Computed values

- amorphous ternary oxide containing gallium and zinc in a mole ratio of 1 to 1, O atom (bonded to 3 Ga; 3.25 Å from the defect) at interstitial H (charge -1; as a hydroxyl; nearest metals Zn at 2.4 Å, Zn at 2.5 Å, Ga at 2.6 Å, Ga at 2.8 Å and Zn at 3.0 Å): r2SCAN meta-GGA (remark: not checked against measurements; a learned potential made the glass; metals trap two of the electrons; includes a lasting rearrangement of the glass; without the cell's charged background, about 0.2 eV higher per unit of positive charge; with the core hole its sign may differ) initial-state contribution to the O 1s binding energy shift from the average over O atoms in the defect-free film 0.26 eV, defect-induced initial-state shift in the O 1s binding energy of the same atom -0.23 eV